Computed values

We ran AM05 on ZrTi2N3 in I4/mmm, tetragonal and found that its density of states within about 0.4 eV of the Fermi level is 0.404 states/eV per atom.
We ran PBEsol on the C_N defect in molybdenum mononitride (MoN) in P6_3/mmc, hexagonal (1 in 16) and found that its density of states within about 0.4 eV of the Fermi level is 0.406 states/eV per atom.
We ran LDA on the Vac_Zr^{×} defect (site 2 of 4) in Zr6CN5 in P2/m, monoclinic (24-atom cell) and found that its density of states within about 0.4 eV of the Fermi level is 0.241 states/eV per atom.
When a freestanding sheet of ordered Zr0.5Ti1.5Te2P is calculated with PBE, the density of states within about 0.4 eV of the Fermi level is 0.460 states/eV per atom.
When the Sc_Hf defect in Hf2Ag in I4/mmm, tetragonal (25% Sc) is calculated with LAK, the density of states within about 0.4 eV of the Fermi level is 0.583 states/eV per atom.
We ran PBEsol on the Bi_Se defect in GeSb2Se2Te2 in R-3m, rhombohedral (1 in 8) and found that its density of states within about 0.4 eV of the Fermi level is 0.379 states/eV per atom.
We ran PBEsol on silver subfluoride (Ag2F) and found that its density of states within about 0.4 eV of the Fermi level is 0.122 states/eV per atom.
We ran optB88-vdW on La2Ni5Cu5 in Amm2, orthorhombic and found that its density of states within about 0.4 eV of the Fermi level is 0.534 states/eV per atom.
When the Mo_Ti^{×} defect in ordered TiW0.5Mo0.5Al6 in I4/mmm, tetragonal (32-atom cell) is calculated with PBEsol, the density of states within about 0.4 eV of the Fermi level is 0.336 states/eV per atom.
We ran PBEsol on the Vac_Au^{×} defect in face-centered cubic gold (27-atom cell) and found that its density of states within about 0.4 eV of the Fermi level is 0.246 states/eV per atom.
We ran PBE on the Ag_Bi defect in Cu3Sn2Bi in P-3m1, trigonal (1 in 6) and found that its density of states within about 0.4 eV of the Fermi level is 0.362 states/eV per atom.
We ran PW91 on S substituting for N (next to 3 V and 3 Zr) in ZrV2CN2 in P3m1 (25% S) and found that its density of states within about 0.4 eV of the Fermi level is 0.661 states/eV per atom.
When ordered W0.25Mo0.75N in P-6m2, hexagonal is calculated with PW91, the density of states within about 0.4 eV of the Fermi level is 0.424 states/eV per atom.
When alpha′-CoFe is calculated with MS2 (remark: doubtful), the density of states within about 0.4 eV of the Fermi level is 0.480 states/eV per atom and the spin polarisation near the Fermi level is -42.41 %.
We ran r2SCAN on the Vac_Ge^{×} defect (site 2 of 2) in Ge2InSbTe5 in P3m1, trigonal (36-atom cell) (remark: doubtful: the average over energy may be far from the value at the Fermi level itself, and can even change the other way) and found that its density of states within about 0.4 eV of the Fermi level is 0.287 states/eV per atom.
When the Zr_Nb defect (site 1 of 2) in Nb3Sb in P4_2/mmc, tetragonal (under -2.4% of biaxial strain in the (001) plane, 1 in 24) is calculated with PBEsol, the density of states within about 0.4 eV of the Fermi level is 0.599 states/eV per atom.
We ran r2SCAN on a neutral Nb vacancy in NbW4 in I4/mmm (25-atom cell) and found that its density of states within about 0.4 eV of the Fermi level is 0.555 states/eV per atom.
When Sn substituting for Ge in Zr2Ge2PCl in P4mm (1 in 8) is calculated with revPBE (remark: doubtful), the density of states within about 0.4 eV of the Fermi level is 0.245 states/eV per atom.
When ordered SnS0.25Se1.25Te0.5 in P3m1, trigonal is calculated with PBE+D3, the density of states within about 0.4 eV of the Fermi level is 0.278 states/eV per atom.
When WNbO4 in P-42_1m, tetragonal is calculated with AM05, the density of states within about 0.4 eV of the Fermi level is 0.378 states/eV per atom.
We ran LDA on the Vac_Hf^{×} defect in Ti2HfCN2 in P3m1, trigonal (24-atom cell) and found that its density of states within about 0.4 eV of the Fermi level is 0.266 states/eV per atom.
When face-centered cubic platinum is calculated with LDA (remark: doubtful), the density of states within about 0.4 eV of the Fermi level is 1.503 states/eV per atom.
When Ti3VWSi3 in P6322 is calculated with optB88-vdW (remark: doubtful: the average over energy may be far from the value at the Fermi level itself, and can even change the other way), the density of states within about 0.4 eV of the Fermi level is 0.711 states/eV per atom.
We ran r2SCAN+rVV10 on the H_i^{×} defect in fluorite-type lutetium dihydride (24-atom cell) and found that its density of states within about 0.4 eV of the Fermi level is 0.165 states/eV per atom.